Calculated properties

1. Ca2HfO4 [I4/mmm]: SevenNet-0 (machine-learned potential) enthalpy of formation -3.18 eV per atom
2. BiSnPS$_{6}$ [R3, no. 146]: r2SCAN+D3(BJ) enthalpy of formation -0.27 eV per atom
3. NbMo2Pt2Ga6 [Cm]: HSE enthalpy of formation -0.29 eV per atom
4. ZrPd$_{7}$Pt [Imm2, no. 44]: PET-OMat-S (machine-learned potential) enthalpy of formation -0.46 eV per atom
5. NaCuIn2Se2Te2 [C2]: PBEsol+D3(BJ) (remark: doubtful: it includes the strain energy of another functional's geometry) enthalpy of formation -0.36 eV per atom
6. CaPO$_{3}$ [R$\bar{3}$, no. 148]: SevenNet-l3i5+D3(BJ) (machine-learned potential) enthalpy of formation -2.12 eV per atom
7. HfInSe$_{2}$ [R$\bar{3}$m, no. 166]: LDA (remark: doubtful: it includes the strain energy of another functional's geometry) enthalpy of formation -0.90 eV per atom
8. WSn$_{2}$S$_{4}$Se$_{2}$ [P$\bar{1}$, no. 2], P-1 order: HSE (remark: doubtful: it includes the strain energy of another functional's geometry) enthalpy of formation -0.41 eV per atom
9. RuPt$_{3}$ [Pm$\bar{3}$m, no. 221]: RPA@r2SCAN enthalpy of formation 0.05 eV per atom
10. LiScHf2O6 [R3]: vdW-DF enthalpy of formation -3.55 eV per atom
11. AuAg$_{2}$Sn$_{3}$ [P6$_{3}$/mmc, no. 194]: r²SCAN enthalpy of formation 0.00 eV per atom
12. VSn$_{2}$ [P6$_{2}$22, no. 180]: SevenNet-l3i5 (machine-learned potential) enthalpy of formation 0.23 eV per atom